r2SCAN meta-GGA predicts that Ca2O4Si in C2/c, No. 15 has a density of 3.030 g/cm³, a mean distance to the nearest neighbour of 1.827 Å, a lattice constant a of 5.763 Å, a lattice constant b of 10.99 Å, a lattice constant c of 6.563 Å and a β of the conventional cell of 114.7 °. Experimentally, Ca2O4Si (form I, monoclinic, P21/c) has a density of 3.27 g/cm³. r2SCAN+SOC gives the strontium lanthanum tin oxide SrLa2SnO6 in R-3, No. 148 (uniaxially strained by -4.5% along [11-20], zero transverse strain) a calculated band gap of 4.6 eV. PET-OMAD-S (machine-learned potential) gives GaAl4As2Sb3 in I-4m2 a bulk modulus of 54 GPa. PET-OMat-S (machine-learned potential) gives AsGaIn3P3 in R3m, No. 160 a volume of 26 Å³ per atom.